First-principles data

- monomeric trimethylaluminum on bare GaAs(110), intact molecule, surface coverage 0.74 nm^-2: RPBE-D3//r2SCAN+rVV10 (remark: the same calculation in r2SCAN+rVV10 missed its lab check; counts from the monomer, though the vapour can be largely dimers) adsorbate binding energy E_b (more negative = stronger binding) -0.94 eV
- solid Ta(C19H33N3)(NMe2)3 (C19H33N3 has SMILES C1CCC(N=C([N-]C2CCCCC2)[N-]C2CCCCC2)CC1), P-1 molecular crystal with 2 formula units in the primitive unit cell: r2SCAN+rVV10//rev-vdW-DF2 (remark: the same calculation in rev-vdW-DF2 missed its lab check on differences between like compounds) static-lattice sublimation energy 172.8 kJ/mol, sublimation enthalpy at 298 K, estimated as the static lattice energy magnitude minus 2RT 167.9 kJ/mol